First-principles data

According to r²SCAN+rVV10, KSn2Se4 [Cm] has a hole mass (at 18° from [101]) of 1.6 m_e, a hole mass (along b) of 5.4 m_e and a hole mass (at 10° from [10−1]) of 6.1 m_e. At the r²SCAN+U+rVV10 level, CsFe2Cl6 [C2] shows a hole mass (along c) of 6.6 m_e. According to r²SCAN+U, RbCaVF$_{6}$ [Imma, No. 74] has a hole mass (along a) of 3.0 m_e, a hole mass (along c) of 21 m_e and a hole mass (along b) of 34 m_e. At the r²SCAN+U level, sodium ferrate(V) [P2/c, No. 13] shows a hole mass (at 9° from c) of 7.3 m_e, a hole mass (along b) of 34 m_e and a hole mass (at 9° from the normal to the bc plane) of 49 m_e. According to r²SCAN+rVV10, La2S3 [Pnma] has a hole mass (along c) of 0.93 m_e, a hole mass (along a) of 0.98 m_e and a hole mass (along b) of 1.7 m_e. According to DFT-r2SCAN, LiCdPO4 [Pna21] has a hole mass (along c) of 2.5 m_e, a hole mass (along a) of 3.4 m_e and a hole mass (along b) of 4.5 m_e. According to r²SCAN+rVV10, C$_{6}$H$_{10}$Cl$_{4}$CuN$_{8}$ [P2$_{1}$/c, No. 14] has a hole mass (along c) of 1.0 m_e and a hole mass (along b) of 2.3 m_e. At the r²SCAN+rVV10 level, C$_{16}$H$_{10}$Br$_{2}$O$_{3}$ [P$\bar{1}$, No. 2] shows a hole mass (at 16° from the normal to the ac plane) of 7.0 m_e and a hole mass (at 14° from a) of 33 m_e.